First-principles data

nitrided SiO2 on 4H-SiC(11-20), C atom (bonded to 1 H at 1.08 Å and 3 Si at 1.86 to 1.87 Å; bonded to the added H; 3.9 Å into the 4H-SiC from the interface) at a Si vacancy with added 4 H (charge 0; 1.9 Å into the 4H-SiC from the interface) in a stack | HSE (remark: one small model of the interface) | ground-state IAO charge of C: -0.99 e